Simulation summary

Formula, System, Method, Remark, Initial-state Ga 1s core-level shift (CLS) from the mean Ga binding energy in the defect-free film [eV], "Ga 1s binding energy shift in the initial-state approximation, relative to the same atom without the defect [eV]"
a-InGaZnO (In:Ga:Zn = 1:1:2), "Ga atom (bonded to 4 O; 3.85 Å from the defect) at an O vacancy holding one H (charge -1; as H on metal; the missing O was bonded to 2 In and 2 Zn; nearest metals In at 1.7 Å, Zn at 1.9 Å, Zn at 2.0 Å, Zn at 2.6 Å and Zn at 3.3 Å)", r²SCAN, "not checked against measurements; a learned potential made the glass; it may ionize in a larger cell; metals trap two of the electrons, and in HSE06 such forms are almost never as stable as charge +1; includes a lasting rearrangement of the glass; without the cell's charged background, about 0.2 eV higher per unit of positive charge; with the core hole its sign may differ", -0.25, 0.20
"InGaZnO4 (amorphous, low density, 5.24 g/cm³)", "Ga atom (with a share of the trapped electrons; neighbours O at 1.87, 1.87 and 1.93 Å; nearest metal Zn at 2.32 Å; 3.42 Å from the defect) at an O vacancy holding one H (charge -1; as H on metal; the missing O was bonded to 1 In and 2 Zn; nearest metals Zn at 1.9 Å, In at 2.4 Å, Zn at 2.8 Å, Ga at 3.2 Å and Ga at 3.4 Å)", r²SCAN, "not checked against measurements; a learned potential made the glass; metals trap two of the electrons, and in HSE06 such forms are almost never as stable as charge +1; without the cell's charged background, about 0.2 eV higher per unit of positive charge; with the core hole its sign may differ", -0.43, -0.59